Calculated properties

rVV10 gives a 2D form of CoC4N2H4Cl2 (Cmmm) (3 layers) (remark: doubtful) an electron affinity χ of 4.31 eV.
PBE0@PBE predicts that the wurtzite CdTe (10-10) surface (11.9 Å film) has an electron affinity χ of 3.52 eV. Experiment gives CdTe (F-43m) an electron affinity of 4.4 eV (approximate value).
DFT (r2SCAN) gives a thin (010)-oriented layer of LuYO4 (about 7 Å thick (on the ordered crystal's own axes), with Sc for the outermost Lu) an electron affinity χ of 1.29 eV.
HSE03 predicts that the (100) surface of MgCd4O5 (I-4) (3.9 Å film) has an electron affinity χ of 4.65 eV.
DFT (PBEsol) gives the (11-20) surface of Mg2CdZn2Se5 (R3m) (4.1 Å film) an electron affinity χ of 3.48 eV.
r2SCAN+rVV10 gives the PdNiF6 (11-20) surface (R-3) (7.4 Å film) an electron affinity χ of 7.62 eV.
PBEsol+D3(BJ) predicts that the (11-20) surface of Cd3Zn2S2Se3 (R3m) (6.1 Å film) has an electron affinity χ of 3.91 eV.
DFT (LDA) gives a (010) film of La2OS2 (about 8 Å thick (on the ordered crystal's own axes), with Te for the outermost S) an electron affinity χ of 3.91 eV.
HISS gives the Ba2SeH2 (10-11) surface (P-3m1) (6.9 Å film) an electron affinity χ of 1.21 eV.
hybrid DFT (HSE06) predicts that the PdAsS (001) surface (P2_13) (11.8 Å film) (remark: doubtful: this k-mesh is coarse for a metal) has an electron affinity χ of 5.12 eV.
HLE16 gives the Ba2H3I (11-20) surface (P-3m1) (6.7 Å film) an electron affinity χ of 1.39 eV.
hybrid DFT (HSE06) predicts that the (11-20) surface of ZnWN2 (P63/mmc) (7.2 Å film) has an electron affinity χ of 3.38 eV.